Simulation summary

According to MACE-MPA-0 (machine-learned potential), TiNbPd2 in P4/mmm has a polycrystalline shear modulus in the Voigt-Reuss-Hill approximation of 51.71 GPa, an E$_{VRH}$ of 140.8 GPa, an elastic modulus C$_{11}$ of 196.3 GPa, an elastic modulus C$_{12}$ of 161.4 GPa, an elastic modulus C$_{13}$ of 136.0 GPa and an elastic modulus C$_{33}$ of 276.1 GPa. At the rigid-ion Morse (force field) level, Ba$_2$SrO$_3$ in Immm, #71 shows a polycrystalline shear modulus in the Voigt-Reuss-Hill approximation of 32.39 GPa, an E$_{VRH}$ of 82.74 GPa, a Voigt-Reuss-Hill Poisson ratio ν$_{VRH}$ of 0.277, an aggregate compressional wave velocity V$_P$ of 4.248 km s⁻¹, a shear sound speed (polycrystalline) of 2.359 km s⁻¹ and an elastic-constant Debye temperature T$_D$ of 290.6 K. According to PET-MAD-S 1.6+D3(BJ) (machine-learned potential), Cs2RbKCl4 in P2/m has a polycrystalline shear modulus in the Voigt-Reuss-Hill approximation of 8.55 GPa, an E$_{VRH}$ of 21.90 GPa, a maximum zone-centre phonon frequency ω$_{max}$ of the modelled cell of 151.2 1/cm, a Voigt-Reuss-Hill Poisson ratio ν$_{VRH}$ of 0.281, an aggregate compressional wave velocity V$_P$ of 3.070 km s⁻¹ and a shear sound speed (polycrystalline) of 1.693 km s⁻¹. At the PBEsol level, LiBaAlSb2 in I-4m2 shows a polycrystalline shear modulus in the Voigt-Reuss-Hill approximation of 21.63 GPa, an E$_{VRH}$ of 55.15 GPa, an elastic modulus C$_{11}$ of 86.32 GPa, an elastic modulus C$_{12}$ of 13.35 GPa, an elastic modulus C$_{13}$ of 25.79 GPa and an elastic modulus C$_{33}$ of 65.14 GPa. According to PBEsol, MgHg$_3$S$_2$SeTe in Cm, #8 has a polycrystalline shear modulus in the Voigt-Reuss-Hill approximation of 13.54 GPa, an E$_{VRH}$ of 36.71 GPa, a maximum zone-centre phonon frequency ω$_{max}$ of the modelled cell of 321.2 1/cm, an excess enthalpy over a mechanical mixture of Cm Hg$_4$S$_2$SeTe and Cm Mg$_4$S$_2$SeTe of 15.89 meV per atom, a Voigt-Reuss-Hill Poisson ratio ν$_{VRH}$ of 0.356 and an aggregate compressional wave velocity V$_P$ of 2.995 km s⁻¹. At the PET-OMAD-S (machine-learned potential) level, GeSn$_3$Te$_3$Se in Amm2, #38 shows a polycrystalline shear modulus in the Voigt-Reuss-Hill approximation of 19.42 GPa, an E$_{VRH}$ of 50.11 GPa, a Voigt-Reuss-Hill Poisson ratio ν$_{VRH}$ of 0.290, an aggregate compressional wave velocity V$_P$ of 3.205 km s⁻¹, a shear sound speed (polycrystalline) of 1.744 km s⁻¹ and an elastic-constant Debye temperature T$_D$ of 188.7 K. According to PBEsol, Rb$_2$BaThSe$_4$ in P2/m, #10 has a polycrystalline shear modulus in the Voigt-Reuss-Hill approximation of 17.35 GPa, an E$_{VRH}$ of 43.84 GPa, a Voigt-Reuss-Hill Poisson ratio ν$_{VRH}$ of 0.264, an aggregate compressional wave velocity V$_P$ of 3.242 km s⁻¹ and a shear sound speed (polycrystalline) of 1.836 km s⁻¹. According to PET-OMAD-S (machine-learned potential), Ca2CuSi in Amm2 has a polycrystalline shear modulus in the Voigt-Reuss-Hill approximation of 23.58 GPa, an E$_{VRH}$ of 60.40 GPa, a Voigt-Reuss-Hill Poisson ratio ν$_{VRH}$ of 0.281, an aggregate compressional wave velocity V$_P$ of 5.047 km s⁻¹, a shear sound speed (polycrystalline) of 2.785 km s⁻¹ and an elastic-constant Debye temperature T$_D$ of 322.7 K. At the PBEsol level, K$_2$Mg$_3$GeP$_4$ in C222, #21 shows a polycrystalline shear modulus in the Voigt-Reuss-Hill approximation of 13.25 GPa, an E$_{VRH}$ of 33.95 GPa, a maximum zone-centre phonon frequency ω$_{max}$ of the modelled cell of 375.7 1/cm, a Voigt-Reuss-Hill Poisson ratio ν$_{VRH}$ of 0.281, an aggregate compressional wave velocity V$_P$ of 4.263 km s⁻¹ and a shear sound speed (polycrystalline) of 2.351 km s⁻¹. According to PET-MAD-S 1.6+D3(BJ) (machine-learned potential), K$_5$H$_4$Br in Immm, #71 has a polycrystalline shear modulus in the Voigt-Reuss-Hill approximation of 10.65 GPa, an E$_{VRH}$ of 25.96 GPa, a Voigt-Reuss-Hill Poisson ratio ν$_{VRH}$ of 0.219, an aggregate compressional wave velocity V$_P$ of 4.032 km s⁻¹, a shear sound speed (polycrystalline) of 2.418 km s⁻¹ and an elastic-constant Debye temperature T$_D$ of 270.6 K. At the SevenNet-l3i5 (machine-learned potential) level, YFe$_2$SiP in I4mm, #107 shows a polycrystalline shear modulus in the Voigt-Reuss-Hill approximation of 73.07 GPa, an E$_{VRH}$ of 187.5 GPa, an elastic modulus C$_{11}$ of 253.7 GPa, an elastic modulus C$_{12}$ of 99.87 GPa, an elastic modulus C$_{13}$ of 97.94 GPa and an elastic modulus C$_{33}$ of 206.1 GPa. At the PET-OMat-S (machine-learned potential) level, V$_2$TaNbC$_4$ in P2/m, #10 shows a polycrystalline shear modulus in the Voigt-Reuss-Hill approximation of 176.3 GPa, an E$_{VRH}$ of 437.5 GPa, a Voigt-Reuss-Hill Poisson ratio ν$_{VRH}$ of 0.241, an aggregate compressional wave velocity V$_P$ of 7.745 km s⁻¹, a shear sound speed (polycrystalline) of 4.526 km s⁻¹ and an elastic-constant Debye temperature T$_D$ of 688.6 K. At the MACE-MPA-0 (machine-learned potential) level, Mg$_2$YIn$_5$O$_2$ in I4/mmm, #139 shows a polycrystalline shear modulus in the Voigt-Reuss-Hill approximation of 10.33 GPa, an E$_{VRH}$ of 28.06 GPa, a maximum zone-centre phonon frequency ω$_{max}$ of the modelled cell of 465.9 1/cm, a Voigt-Reuss-Hill Poisson ratio ν$_{VRH}$ of 0.358, an aggregate compressional wave velocity V$_P$ of 2.898 km s⁻¹ and a shear sound speed (polycrystalline) of 1.362 km s⁻¹. According to PET-OMat-S (machine-learned potential), Zn$_3$Se$_2$Te in P3m1, #156 has a polycrystalline shear modulus in the Voigt-Reuss-Hill approximation of 24.43 GPa, an E$_{VRH}$ of 62.96 GPa, an elastic modulus C$_{11}$ of 87.86 GPa, an elastic modulus C$_{12}$ of 32.46 GPa, an elastic modulus C$_{13}$ of 27.61 GPa and an elastic modulus C$_{33}$ of 95.35 GPa. At the PET-OMat-S+D3(BJ) (machine-learned potential) level, chalcopyrite ZnGeN$_2$ shows a polycrystalline shear modulus in the Voigt-Reuss-Hill approximation of 96.13 GPa, an E$_{VRH}$ of 242.2 GPa, an elastic modulus C$_{11}$ of 248.7 GPa, an elastic modulus C$_{12}$ of 123.0 GPa, an elastic modulus C$_{13}$ of 133.4 GPa and an elastic modulus C$_{33}$ of 237.2 GPa. At the SevenNet-l3i5+D3(BJ) (machine-learned potential) level, Sc$_3$CuO$_6$ in P$\bar{1}$, #2 shows a polycrystalline shear modulus in the Voigt-Reuss-Hill approximation of 66.50 GPa, an E$_{VRH}$ of 176.4 GPa, a Voigt-Reuss-Hill Poisson ratio ν$_{VRH}$ of 0.326, an aggregate compressional wave velocity V$_P$ of 7.604 km s⁻¹, a shear sound speed (polycrystalline) of 3.860 km s⁻¹ and an elastic-constant Debye temperature T$_D$ of 580.0 K.